DFT results

Formula, Space group, Case, Method, Result
Ge2 Pb1 Sn1, "Pmm2, orthorhombic", -, PBEsol, density of states within about 0.2 eV of the Fermi energy 0.479 states/eV per atom; mean Fermi speed 9.104 10⁵ m/s
PbHf3Se8, Cmmm, -0.75% uniaxial strain along [010], RPBE, density of states within about 0.4 eV of the Fermi energy 0.426 states/eV per atom